Calculated properties

compound & case & functional & remark & result \\
\hline
AbA BcB-stacked WSe$_{2}$ bilayer at 0° twist & under +1% biaxial strain, stacking listed bottom to top, anions in uppercase & optB86b-vdW & not checked against measurements & E$_{VBM}$ − E$_{vac}$ (top side) -5.160 eV; CBM energy referenced to the top-surface vacuum level -3.856 eV \\
a 4-layer stack of MoS2 in AbA BcB CaC BcB stacking & sites lettered from the bottom, anions in capitals & r2SCAN+rVV10 & not checked against measurements & zone-center VBM energy with the top-side vacuum level set to zero -5.517 eV; wavefunction weight on layer 1 from the bottom at the valence band edge E$_{v}$ 6 %; wavefunction weight on layer 2 from the bottom at the valence band edge E$_{v}$ 34 %; wavefunction weight on layer 3 from the bottom at the valence band edge E$_{v}$ 47 %; wavefunction weight on layer 4 from the bottom at the valence band edge E$_{v}$ 12 %; vacuum-aligned CBM at K (top-side vacuum reference) -4.439 eV \\